Calculated properties

When GeMoO2 in P2/c is calculated with r²SCAN+U, the magnetic moment per atom is 0.00 μB per atom. When BiCu2VO6 in P-1 is calculated with r²SCAN+U, the magnetic moment per atom is 0.00 μB per atom. We ran r²SCAN+U on La2ScVO6 in P21/c and found that its magnetic moment per atom is 0.00 μB per atom. When Ce2Ir3Ge5 in Ibam is calculated with r2SCAN meta-GGA, the magnetic moment per atom is 0.00 μB per atom.